DFT results

crystal & symmetry & case & theory & remark & result & measured \\
\hline
MnFeNi2 & Pmmm, No. 47 & (001) in-plane biaxial strain of -1.2% & PBEsol & - & mean density of states in a window of roughly ±0.4 eV centred on E_F 0.967 states/eV per atom; highest spin magnetic moment among all atomic sites 2.676 μB; strain energy per atom 4.320 meV/atom; mean in-plane stress σ_∥ (positive = tensile) -5.415 GPa & - \\
Zr2Fe3Ge & P6_3/mmc, No. 194 & (0001) in-plane biaxial strain of -3.6% & r2SCAN & - & mean density of states in a window of roughly ±0.4 eV centred on E_F 0.454 states/eV per atom; spin polarization around the Fermi energy 4.26 %; highest spin magnetic moment among all atomic sites 2.131 μB; strain energy per atom 45.08 meV/atom; mean in-plane stress σ_∥ (positive = tensile) -14.27 GPa & - \\
gamma-cobalt orthosilicate & - & - & PBEsol & - & mean density of states in a window of roughly ±0.4 eV centred on E_F 0.569 states/eV per atom; spin polarization around the Fermi energy -97.00 %; highest spin magnetic moment among all atomic sites 2.576 μB & Co2SiO4 (olivine, Pnma): ordered moment 3.37 μB (single crystal, for Co, 2.5 K, Co2 site (x,1/4,z), total moment, single-crystal neutron diffraction) \\
Cu2Mn2AsSb & P2_1/m, No. 11 & -4.5% [100] uniaxial strain, lateral dimensions fixed & PBE & - & mean density of states in a window of roughly ±0.4 eV centred on E_F 0.587 states/eV per atom; spin polarization around the Fermi energy -35.08 %; highest spin magnetic moment among all atomic sites 3.389 μB; strain energy per atom 18.67 meV/atom; longitudinal stress in uniaxial tension (+) or compression (−) -8.561 GPa & - \\
TaNbB2 & Pm, No. 6 & - & rSCAN & - & mean density of states in a window of roughly ±0.4 eV centred on E_F 0.205 states/eV per atom & - \\
RuCuAl2 & P4mm, No. 99 & - & PBEsol & - & mean density of states in a window of roughly ±0.4 eV centred on E_F 0.326 states/eV per atom & - \\
Mn3FeNi12 & P4/mmm, No. 123 & (001) in-plane biaxial strain of +1.5% & RPBE & - & mean density of states in a window of roughly ±0.4 eV centred on E_F 0.874 states/eV per atom; spin polarization around the Fermi energy -3.28 %; highest spin magnetic moment among all atomic sites 3.207 μB & - \\
B-phase vanadium dioxide & - & under +4.5% shear between [010] and [100] & LDA & - & mean density of states in a window of roughly ±0.4 eV centred on E_F 0.462 states/eV per atom; spin polarization around the Fermi energy 77.23 %; highest spin magnetic moment among all atomic sites 1.128 μB & - \\
LaFeS3 & R3m, No. 160 & under an applied pressure of 1.5 GPa & PBE & doubtful & mean density of states in a window of roughly ±0.4 eV centred on E_F 0.609 states/eV per atom & - \\
RuMn3O8 & Pm & +0.8% uniaxial strain along [100] & PBE & not the ground state; doubtful & mean density of states in a window of roughly ±0.4 eV centred on E_F 0.232 states/eV per atom; spin polarization around the Fermi energy 35.03 %; highest spin magnetic moment among all atomic sites 2.784 μB; strain energy per atom 0.060 meV/atom; longitudinal stress in uniaxial tension (+) or compression (−) 0.397 GPa & - \\
Sn4C9Si3 & P3m1, No. 156 & under an applied pressure of 4 GPa & rVV10 & - & mean density of states in a window of roughly ±0.4 eV centred on E_F 0.164 states/eV per atom & - \\
Ag2Ga2SeS3 & P1, No. 1 & ordered, space group P1, 50% unlike pairs & LAK & - & mean density of states in a window of roughly ±0.4 eV centred on E_F 0.135 states/eV per atom & - \\
Ba2Sb & Pnma, No. 62 & - & revPBE+D3(BJ) & - & mean density of states in a window of roughly ±0.4 eV centred on E_F 0.924 states/eV per atom & - \\
BAl3C3 & P63/mmc & - & PBE & - & mean density of states in a window of roughly ±0.4 eV centred on E_F 0.058 states/eV per atom & - \\
Pt3NiSi4 & Cmc2_1, No. 36 & (001) in-plane biaxial strain of -3% & PBE & - & mean density of states in a window of roughly ±0.4 eV centred on E_F 0.266 states/eV per atom & - \\
InBN2 & R3, No. 146 & - & vdW-DF-cx & doubtful & mean density of states in a window of roughly ±0.4 eV centred on E_F 0.064 states/eV per atom & - \\